Computed values

MS1 predicts that Na$_{2}$H$_{2}$I$_{3}$Br (space group Fmm2, no. 42) (remark: doubtful) has a harmonic mean of the directional hole effective masses of 0.739 m₀.